Compound & Space group & Theory & Result \\
\hline
YbH$_{2}$P$_{2}$O$_{7}$ & C2/c, monoclinic & r²SCAN & average volume per atom 12.2 Å3/atom \\
Cs$_{2}$BiWO$_{4}$(PO$_{4}$) & Ibca, orthorhombic & r²SCAN & effective mass of electrons 2.20 m₀ \\